aqueous species Co(C2H4NO2)(OH)(H2O)3⁺, octahedral, singlet, ligand bound by 1 amine N and 1 carboxyl O; ligand, in any protonation state: glycinate by ωB97M-V/SMD//B3LYP-D4 with no outer waters -> IAO net charge q(Co) 1.42 e, IAO partial charge summed over the glycinate ligand -0.36 e, average H2O ligand charge (IAO) 0.17 e, IAO partial charge of the OH ligand -0.56 e, IAO charge on the most positive H 0.445 e